Computed values

formula	symmetry	method	remark	E − E(P$\bar{3}$m1) [meV per atom]
Si1 Sn1	Pm$\bar{3}$m	TPSS	doubtful: it includes the strain energy of another functional's geometry	145.6